Computed values

Q: What does the study of adsorption in the RPA (on RPBE's orbitals and structures) give for the (0001) surface of PtRu3 [#166] (sites: 2)?
A: The E(top) − E(best other site) for H in the RPA is 0.03 eV.

Task: estimate the the study of adsorption in the RPA (on RPBE's orbitals and structures) result for the (001) surface of Pt2Ge [#139] (sites: 2).
Answer: E(top) − E(best other site) for H in the RPA 0.29 eV

Task: estimate the the study of adsorption in the RPA (on RPBE's orbitals and structures) result for the (001) surface of Pd2MgLi2 [#139] (sites: 2).
Answer: E(top) − E(best other site) for H in the RPA -0.24 eV and RPA site-preference energy of CO (top minus best other site) 0.12 eV